titanium nitride (Ti$_{2}$N) [P4$_{2}$/mnm], one I atom captured by the Ti monovacancy, I next to 8 Ti and 2 N, host N displaced off the lattice sites by r2SCAN -> energy quantum of the softest of the three localised iodine vibrations with the host held fixed 15 meV, energy quantum of the second-highest of the three localised iodine vibrations with the host held fixed 19 meV, highest of the three localised-mode energies of iodine (frozen host) 22 meV